Q: What does PBEsol give for the (112) symmetric tilt grain boundary about the [1-10] axis in θ-CuAl2, with Ag replacing Al (with 1.21 solute atoms per square nanometre) (remark: not checked against measurements; may include another fault beside the boundary; a lower structure may exist)?
A: The segregation energy relative to the equivalent site in bulk CuAl2 (negative if bound), most stable site is -0.56 eV.